cadmium chromium sulfide in I41/amd, substitutional aluminum impurity at the cadmium site (AlCd), 1 out of 4
functional: PBEsol
remark: doubtful: the moment doesn't fit the electron count, so bands are partly filled on this k-mesh
calculated highest occupied to lowest unoccupied eigenvalue gap: 0.000 eV